{"compound": "CuLi7", "space_group": "Cmmm", "system": "applied [010]–[100] shear of +1.5%", "method": "HSE06 hybrid DFT", "remark": "doubtful: it relaxed to a cell whose proportions differ from the given one's by over 8%", "density of electronic states g(E) within roughly 0.2 eV on either side of the Fermi level [states/eV per atom]": 0.364, "total energy per atom referenced to zero strain [meV atom⁻¹]": 0.250, "shearing stress (τ) [GPa]": 0.238}
{"compound": "CrO8RbSe2", "space_group": "P-3", "method": "LDA+U", "magnetization M [Bohr magnetons per atom]": 0.2}